{"compound": "RhTa8", "system": "thin (110)-oriented layer, about 14 Å thick, with V for the outermost Ta", "method": "HSE06", "D(E) averaged from about 0.2 eV below to about 0.2 eV above EF [states/eV per atom]": 0.507, "electron spin polarization in an energy window around EF [%]": 33.55, "maximum spin magnetic moment on a single atom [μB]": 2.328}
{"compound": "K2CsAt3 (10-10) surface", "space_group": "P-3m1", "system": "4.5 Å film", "method": "GGA-PBEsol", "ionisation energy [eV]": 4.95}
{"compound": "Zn2Ta", "space_group": "P6_3/mmc", "system": "Hg_Zn (6-fold site), 1 in 24", "method": "HSE06", "substitution energy [eV]": 0.89}
{"compound": "LaCo2Ga5", "space_group": "Immm", "system": "(100) surface, 4.0 Å film", "method": "HSE06", "D(E) averaged from about 0.2 eV below to about 0.2 eV above EF [states/eV per atom]": 0.447}
{"compound": "SnCd2Pb2Se5", "space_group": "R-3m", "method": "PET-OMAD-S (machine-learned potential)", "elastic tensor component C44 [GPa]": 29.49, "isotropic Poisson ratio (VRH)": 0.332, "longitudinal wave velocity of the polycrystalline aggregate [km s⁻¹]": 3.334, "transverse acoustic velocity vT in polycrystalline form [km s⁻¹]": 1.671, "elastic-constant Debye temperature TD [K]": 189.7}
{"compound": "PtRh2 (101) surface", "space_group": "I4/mmm", "system": "10.5 Å film", "method": "rev-vdW-DF2", "D(E) averaged from about 0.2 eV below to about 0.2 eV above EF [states/eV per atom]": 1.615}
{"compound": "Nb2TiSnS8", "space_group": "C2", "method": "r²SCAN+D3(BJ)", "E_form [eV atom⁻¹]": -1.11}
{"compound": "beta-MgMoO4", "space_group": "C2/m", "system": "Pb substituting for Mo (site 1 of 2), 1 in 4", "method": "HLE17", "net spin magnetic moment per cell [μB]": 2, "maximum spin magnetic moment on a single atom [μB]": 0.796, "median optical excitation energy [eV]": 6.641}
{"compound": "ZnNi4U", "space_group": "F-43m", "method": "r²SCAN", "D(E) averaged from about 0.4 eV below to about 0.4 eV above EF [states/eV per atom]": 1.185}
{"compound": "PtIrLa3 (110) surface", "space_group": "C2/m", "system": "8.2 Å film", "method": "HSE06", "remark": "doubtful: it includes the strain energy of another functional's geometry", "surface energy [J/m^2]": 0.96}
{"compound": "Al2BAs3 (100) surface", "space_group": "I-4m2", "system": "5.6 Å film", "method": "r²SCAN", "remark": "doubtful", "work function [eV]": 5.22}
{"compound": "VMoS3Se", "space_group": "P3m1", "method": "PBEsol+DMFT", "largest local d moment surviving at long times in the paramagnet [μB]": 0.557, "largest instantaneous d-electron local moment [μB]": 1.851}